DFT results

Task: estimate the DD-RSH-CAM result for the F interstitial (F_{i}) in rhombohedral antimony tritelluride.
Answer: shortest F–Sb bond length, q = -1 1.99 Å

Task: estimate the transition-state theory on HSE06-D3(BJ)//r²SCAN+rVV10 result for the reaction Ru(EtCp)* + H2 → RuH(EtCp)* + H* (with that H on an atom that held the fragment) on a-HfO2 (6.7 OH/nm²) after the reaction O-H* + Ru(EtCp)2 → O-Ru(EtCp)* + EtCpH (1.19 nm² supercell, gas pressure 10 Pa) (remark: not checked against measurements; one patch of a glass that a learned potential made; the adsorbed molecule has a nearly broken bond; the reference surface relaxed to a lower form; with estimated vibrations).
Answer: log10 of the forward rate constant from the adsorbed state (s⁻¹) at 250 °C 6.7

Task: estimate the r²SCAN+rVV10 result for the reaction PH3(g) → PH2* + H* (dissociative adsorption) at the two atoms of one dimer (bare Si and bare Si) on clean Si0.25Ge0.75(001)-2×1 (2.51 nm² cell) (remark: this method missed its lab check on barriers; one random arrangement of the alloy).
Answer: Ea (relative to the adsorbed state) 0.76 eV, transition-state energy relative to the separated reactants -0.53 eV and reverse activation energy 1.79 eV

Q: What does RPBE + Boltzmann transport give for Ti2AlN (P63/mmc) (remark: the same calculation in r2SCAN missed its lab check)?
A: The ρph along the a axis at 373 K is 24.8 micro-ohm cm, the ρph along the c axis at 373 K is 34.2 micro-ohm cm and the direction-averaged phonon-limited resistivity at 373 K is 27.3 micro-ohm cm.